First-principles data

r²SCAN predicts that ordered Hg0.75Zn0.25Se [I-42m, #121] has a c44 of 23.99 GPa, a Hill-averaged Poisson ratio of 0.360, a polycrystalline longitudinal sound velocity of 3.202 km/s, a transverse elastic wave velocity in the polycrystal of 1.499 km/s and a Debye temperature from elastic constants of 165.9 K.
SevenNet-0 (machine-learned potential) gives Cu8P [I4/mmm, #139] a c44 of 41.65 GPa, a Hill-averaged Poisson ratio of 0.394, a polycrystalline longitudinal sound velocity of 4.581 km/s, a transverse elastic wave velocity in the polycrystal of 1.919 km/s and a Debye temperature from elastic constants of 283.5 K.
SevenNet-0 (machine-learned potential) gives Mo3N2 [R-3m, #166] a c44 of 66.76 GPa, a Hill-averaged Poisson ratio of 0.378, a polycrystalline longitudinal sound velocity of 7.075 km/s, a transverse elastic wave velocity in the polycrystal of 3.139 km/s and a Debye temperature from elastic constants of 468.6 K.
PET-OMat-S+D3(BJ) (machine-learned potential) gives SnHf4S3Se7 [P3m1, #156] a c44 of 12.21 GPa and a Hill-averaged Poisson ratio of 0.234.
SevenNet-0 (machine-learned potential) predicts that Al3Ni2CoHf3 [P-62m, #189] has a c44 of 29.78 GPa, a highest zone-center phonon frequency of the computed cell of 296.0 cm^-1, a Hill-averaged Poisson ratio of 0.446, a polycrystalline longitudinal sound velocity of 3.969 km/s, a transverse elastic wave velocity in the polycrystal of 1.240 km/s and a Debye temperature from elastic constants of 168.4 K.
GGA-PBEsol gives NiFe3Mn [I4mm, #107] a c44 of 139.2 GPa and a largest atomic spin magnetic moment of 2.551 Bohr magnetons.
PET-MAD-S 1.6 (machine-learned potential) gives GaZnTiZr [I-4m2, #119] a c44 of 83.42 GPa, a Hill-averaged Poisson ratio of 0.281, a polycrystalline longitudinal sound velocity of 5.132 km/s, a transverse elastic wave velocity in the polycrystal of 2.831 km/s and a Debye temperature from elastic constants of 365.9 K.
MACE-MPA-0 (machine-learned potential) predicts that Zr2FePtAs2 [I-42d] has a c44 of 49.71 GPa, a highest zone-center phonon frequency of the computed cell of 244.7 cm^-1, a Hill-averaged Poisson ratio of 0.361, a polycrystalline longitudinal sound velocity of 4.919 km/s, a transverse elastic wave velocity in the polycrystal of 2.294 km/s and a Debye temperature from elastic constants of 292.7 K.
PET-OMat-S (machine-learned potential) gives Sc2PdCu2 [I4/mmm] a c44 of 48.34 GPa, a Hill-averaged Poisson ratio of 0.332, a polycrystalline longitudinal sound velocity of 4.889 km/s, a transverse elastic wave velocity in the polycrystal of 2.454 km/s and a Debye temperature from elastic constants of 322.4 K.
PET-MAD-S 1.6 (machine-learned potential) predicts that ordered Hf1.5Ti0.5BiP [P3m1, #156] has a c44 of 97.34 GPa and a Hill-averaged Poisson ratio of 0.259.
GGA-PBEsol gives SrZn2F6 [P-31m] a c44 of 36.87 GPa, a Hill-averaged Poisson ratio of 0.344, a polycrystalline longitudinal sound velocity of 4.992 km/s, a transverse elastic wave velocity in the polycrystal of 2.436 km/s and a Debye temperature from elastic constants of 336.7 K.
MACE-MPA-0 (machine-learned potential) gives InCu2BaSe4 [I-42m, #121] a c44 of 14.35 GPa, a highest zone-center phonon frequency of the computed cell of 207.7 cm^-1, a Hill-averaged Poisson ratio of 0.365, a polycrystalline longitudinal sound velocity of 3.430 km/s, a transverse elastic wave velocity in the polycrystal of 1.582 km/s and a Debye temperature from elastic constants of 178.3 K.
rigid-ion Morse (force field) gives MnMg3O4 [I4/mmm, #139] (remark: not the ground state) a c44 of 96.75 GPa, a Hill-averaged Poisson ratio of 0.250, a polycrystalline longitudinal sound velocity of 8.377 km/s, a transverse elastic wave velocity in the polycrystal of 4.836 km/s and a Debye temperature from elastic constants of 745.0 K.
MACE-MPA-0+D3(BJ) (machine-learned potential) predicts that Ca3Ag3As2P [P-62m] has a c44 of 45.15 GPa, a highest zone-center phonon frequency of the computed cell of 233.1 cm^-1, a mixing enthalpy with respect to P-62m CaAgAs and P-62m CaAgP of 4.976 meV atom⁻¹, a Hill-averaged Poisson ratio of 0.263, a polycrystalline longitudinal sound velocity of 4.815 km/s and a transverse elastic wave velocity in the polycrystal of 2.731 km/s.
PET-OMAD-S (machine-learned potential) predicts that NaAlI4 [I-4] (remark: doubtful: it relaxed to a cell whose proportions differ from the given one's by over 8%) has a c44 of 5.58 GPa, a Hill-averaged Poisson ratio of 0.149, a polycrystalline longitudinal sound velocity of 1.596 km/s, a transverse elastic wave velocity in the polycrystal of 1.025 km/s and a Debye temperature from elastic constants of 94.03 K.
MACE-MPA-0 (machine-learned potential) predicts that Ga4Ti8CN3 [P-3m1, #164] has a c44 of 99.68 GPa and a Hill-averaged Poisson ratio of 0.226.
GAM predicts that chalcopyrite SnCdSb2 has a c44 of 22.10 GPa, a Hill-averaged Poisson ratio of 0.265, a polycrystalline longitudinal sound velocity of 3.202 km/s, a transverse elastic wave velocity in the polycrystal of 1.811 km/s and a Debye temperature from elastic constants of 177.9 K.
PET-OMAD-S (machine-learned potential) gives InAg3Mg2 [P-3m1, #164] a c44 of 20.62 GPa, a Hill-averaged Poisson ratio of 0.360, a polycrystalline longitudinal sound velocity of 3.713 km/s, a transverse elastic wave velocity in the polycrystal of 1.735 km/s and a Debye temperature from elastic constants of 221.7 K.
r²SCAN predicts that ordered Rb2S0.5Te0.5 [R-3m, #166] has a c44 of 6.89 GPa, a Hill-averaged Poisson ratio of 0.322, a polycrystalline longitudinal sound velocity of 2.719 km/s, a transverse elastic wave velocity in the polycrystal of 1.394 km/s and a Debye temperature from elastic constants of 130.3 K.
SevenNet-l3i5 (machine-learned potential) predicts that AuPtFe2 [P4/mmm, #123] has a c44 of 91.14 GPa, a Hill-averaged Poisson ratio of 0.375, a polycrystalline longitudinal sound velocity of 5.072 km/s, a transverse elastic wave velocity in the polycrystal of 2.271 km/s and a Debye temperature from elastic constants of 308.6 K.
PET-OMat-S (machine-learned potential) gives ordered Hf0.5Ti0.5N [I41/amd, #141] a c44 of 110.6 GPa, a Hill-averaged Poisson ratio of 0.278, a polycrystalline longitudinal sound velocity of 6.666 km/s, a transverse elastic wave velocity in the polycrystal of 3.698 km/s and a Debye temperature from elastic constants of 555.4 K.
GFN1-xTB (tight binding) gives ordered Sn0.125Ge0.625Si0.25 [I-4, #82] a c44 of 41.73 GPa, a Hill-averaged Poisson ratio of 0.299, an empirically estimated Vickers hardness of 5.174 GPa, a polycrystalline longitudinal sound velocity of 5.112 km/s, a transverse elastic wave velocity in the polycrystal of 2.736 km/s and a Debye temperature from elastic constants of 313.7 K.
PET-OMat-S (machine-learned potential) predicts that Ba3As [R-3m, #166] has a c44 of 2.81 GPa, a Hill-averaged Poisson ratio of 0.323, a polycrystalline longitudinal sound velocity of 2.289 km/s, a transverse elastic wave velocity in the polycrystal of 1.171 km/s and a Debye temperature from elastic constants of 101.2 K.
PET-MAD-S 1.6 (machine-learned potential) gives Y2Sb [P4/nmm] a c44 of 28.56 GPa, a Hill-averaged Poisson ratio of 0.256, a polycrystalline longitudinal sound velocity of 4.252 km/s, a transverse elastic wave velocity in the polycrystal of 2.436 km/s and a Debye temperature from elastic constants of 263.7 K.